First-principles data

DFT (r2SCAN) gives Ti$_{5}$Cu (P$\bar{6}$2m) a mean Bader charge (Ti) of 0.29 e and a mean Bader charge (Cu) of -1.44 e.